Computed values

| Compound | Space group | Case | Functional | Remark | Result |
|---|---|---|---|---|---|
| 4H-SiC | P63mc | P–vacancy defect pair (P_{Si}–v_{Si}), on the hexagonal site of Si and the quasi-cubic site of Si, net spin 3 μB at charge 0 and 2 μB at charge -1, in a metastable form at charge -1 | HISS | the spin is unsure; such barriers missed their lab check, and real ones can be far lower | activation barrier for capture of a hole at charge -1, Marcus model 2.23 eV |
| AlAs (F-43m) with Zn on 6.25% of the Al sites (1.4×10²¹ cm⁻³) | - | periodic array of neutral dopants, at the undoped r2SCAN lattice, no spin-orbit coupling | HSE06 on r2SCAN geometries | not checked against measurements | E_VBM − E_F 0.214 eV; height of the conduction-band minimum (CBM) above the Fermi energy 2.232 eV |
| 3R-MoS2 | R3m | Li dopant on a Mo site (Li_{Mo}) | DD-RSH-CAM | - | r_min(Li–S), charge state q = 0 2.47 angstrom; displacement of Li from the lattice site in charge state 0 0.06 angstrom; r_min(Li–S), charge state q = -1 2.47 angstrom; displacement of Li from the lattice site in charge state -1 0.02 angstrom; r_min(Li–S), charge state q = -2 2.46 angstrom; displacement of Li from the lattice site in charge state -2 0.04 angstrom |
| a-Si3N4 with NH2 and NH surface densities of 4.3 and 4.3 nm⁻² | - | band of the Si-N stretch of NH bonded to Hf and two Si (one mode per cell) at the reacting site after the step N-H* + Hf(NMe2)4 → N-Hf(NMe2)3* + HNMe2, 1.2 nm² cell | r2SCAN+rVV10 | not checked against measurements; one small patch, and a learned potential made the glass; the product may have lower forms | out-of-plane IR intensity per cell 7.1 km/mol |